Computed values

| Compound | Symmetry | System | Theory | Remark | Result | expt. |
|---|---|---|---|---|---|---|
| Zn5GeF12 | C2/m | - | hybrid DFT (HSE06) | - | theoretical band gap 4.73 eV | - |
| Ba7Ir2O14 | P1 | - | DFT (r2SCAN) | - | volume 18.8 Å³ per atom | - |
| InPO3 | P21 | - | hybrid DFT (HSE06) | - | theoretical least direct gap 3.34 eV | - |
| AgAu2TaTe4 | P3m1 | - | r²SCAN+rVV10 | - | density 9.82 g/cm³; energy above competing phases 191 meV/atom; cohesive energy 3.67 eV/atom; states at Fermi level 0.35 per eV per atom | - |
| TiV2N3 | C2/m | - | DFT (r2SCAN) | - | bulk modulus 272 GPa | - |
| HgZn3Te4 | P3m1 | - | r²SCAN+rVV10 | - | shear modulus 21 GPa; Young's modulus 54 GPa | - |
| stannite-type copper magnesium tin selenide | - | - | hybrid DFT (HSE06) | - | theoretical band gap 0.98 eV | - |
| SrCa14Eu(O2)16 | Cm | - | DFT (r2SCAN) | - | formation energy -2.07 eV per atom | - |
| NaNdSe2 | R-3m | - | r²SCAN+rVV10 | - | volume 26.9 Å³ per atom | - |
| Cs3RbPtTe | Pmn21 | (001) surface | r²SCAN+rVV10 | may be polar | surface energy 0.42 J/m² | - |
| Hf4AsN4Te | P2/m | - | DFT (r2SCAN) | - | volume 15.7 Å³ per atom | - |
| magnesium fluoride (MgF2) | P-31m | - | HSEsol | - | theoretical band gap 9.43 eV | MgF2 (P42/mnm): band gap 12.0 eV |
| HfSiO4 | I41/amd | element: Hf | r²SCAN, with a core hole | - | mean Hf 4f7/2 binding energy with a core hole 14.70 eV; range of the Hf 4f7/2 binding energies over the sites 0.00 eV | - |
| GeSi2 | C2221 | - | QSGW with the vertex | - | band gap by QSGW with the vertex 2.25 eV; least direct gap by QSGW with the vertex 2.69 eV | - |
| bismuth telluride (Bi2Te3) | R-3m | - | G0W0 with spin-orbit coupling | - | theoretical band gap 0.32 eV | band gap 0.15 eV (0 K) |
| NaIrSeS | P3m1 | - | r²SCAN+rVV10 | - | volume 19.0 Å³ per atom | - |
| (NH4)2W3(S2)6S | P31m | - | HSE06+D3 | - | formation energy -0.36 eV per atom | - |
| Mo15N16 | Cm | (22-1) surface | DFT (r2SCAN) | - | surface energy 2.38 J/m² | - |
| Li2InGaSi2Te2Se6 | P1 | - | r²SCAN+rVV10 | - | volume 26.1 Å³ per atom | - |
| La17Se24 | P1 | - | DFT (r2SCAN) | - | theoretical band gap 0.00 eV | - |
| Sc10RuRhPd6CuHg | P4mm | - | DFT (r2SCAN) | - | energy above competing phases 36 meV/atom; cohesive energy 4.82 eV/atom; states at Fermi level 0.60 per eV per atom | - |
| Ta6Pd16Al7 | Fm-3m | - | DFT (LDA) | - | net magnetic moment 0.00 μB per atom | - |
| Hf2Ti4N5 | C2/m | - | DFT (r2SCAN) | - | volume 11.1 Å³ per atom | - |
| yttrium hydride oxide (YHO) | P21/c | - | PBE0 | - | volume 13.8 Å³ per atom | - |